Sc₃Ti₃W₂Zn₄ in I4/mmm | optB88-vdW (remark: doubtful: it includes the strain energy of another functional's geometry) | ΔH_mix relative to Ti₃WZn₂ (P4/mmm) and Sc₃WZn₂ (P4/mmm): 16.30 meV atom⁻¹
CsAcSeTe in R3m, -1.6% uniaxial strain parallel to [0001] | PBEsol | calculated lowest direct band-gap energy E_dir: 2.142 eV
Na₂LiRhCl₆ in R3, -0.8% uniaxial strain parallel to [0001] | r2SCAN | εs: 5.5
NbMn₄Pb in F4̄3m | MS-B86bl | net magnetic moment μ: 0.95 Bohr magnetons per atom
K₂CdThTe₂S₂ in P2/m | PBEsol | average high-frequency dielectric constant: 6.018 | zero-frequency electronic refractive index (directional average): 2.453
NbPt₃ in Pm3̄m | PET-OMAD-S (machine-learned potential) | formation energy from the elements: -0.53 eV/atom
ScHf₃Ti₂ in Amm2 | AM05 (remark: doubtful: it includes the strain energy of another functional's geometry) | formation energy from the elements: 0.04 eV/atom
ordered YSc₀.₅In₀.₅N₂ in Pmmm, at 5 gigapascals | MACE-MPA-0 (machine-learned potential) | volume per atom: 13.2 A^3/atom
NaNiCl₃ in R3̄ | HISS | net magnetic moment μ: 0.40 Bohr magnetons per atom
Zn3S2Se in R3m, +3% biaxial strain in the (0001) plane | optPBE-vdW | calculated lowest direct band-gap energy E_dir: 1.342 eV
MnZn₂CoSe₄ in P4̄2m, uniaxial strain ∥ [001]: +1.5%, transverse dimensions constant | AM05 | net magnetic moment μ: 0.94 Bohr magnetons per atom
Mg2CdZn2O5 in Imm2 | r2SCAN | effective mass of electrons: 0.28 m_0
indium(III) oxide (In₂O₃) in R3̄ | r2SCAN+D3(BJ)-ATM | lowest optical phonon frequency at Γ (imaginary shown as negative): 112.7 cm⁻¹ | average high-frequency dielectric constant: 4.230 | zero-frequency electronic refractive index (directional average): 2.057; vs experiment: In2O3 (Ia-3): electronic permittivity 4.08 (single crystal), refractive index 1.95 (at 1250 nm)
ordered In₀.₅Al₀.₂₅Ga₀.₂₅P₀.₅Sb₀.₅ in Cm, biaxially strained by -1.6% in the (010) plane | r2SCAN (remark: without LO-TO splitting) | highest Γ-point phonon frequency: 368 cm⁻¹
Li₂TlAsBr₆ in R3̄ | r2SCAN | formation energy from the elements: -1.18 eV/atom
PbCdSn₂Te₂Se₂ in Pmmm | r2SCAN | density: 6.859 g/cc | mean nearest-neighbor separation: 3.035 Å | lattice constant a: 4.355 Å | b-axis lattice constant: 6.170 Å | c lattice constant: 8.741 Å | mean separation ⟨d⟩ between selenium and its 6 closest neighbors: 3.087 Å